baddeleyite (zirconium(IV) oxide), O_i-Ta_Zr, charge 0, spin 1/2, about C1 symmetry, nucleus: Zr with 8 O at 2.08 to 2.36 Å, 2.11 Å from the atom with the most spin | r2SCAN on HSE06 geometries (remark: this charge is never the stable one) | ⁹¹Zr quadrupole coupling constant CQ 25.7 MHz | Voronoi spin population of the atom -0.016 electrons
ordered Hf0.5Zr0.5O2 [Pc], point defect Mn_Hf, polar orthorhombic phase, Hf and Zr in alternate (001) planes, charge -1, spin 2, about C1 symmetry, nucleus: Zr with 7 O at 2.04 to 2.25 Å, 3.37 Å from the atom with the most spin | HSE06 (remark: not checked against measurements) | ⁹¹Zr quadrupole coupling constant CQ -22.9 MHz | nuclear quadrupole coupling asymmetry η 0.64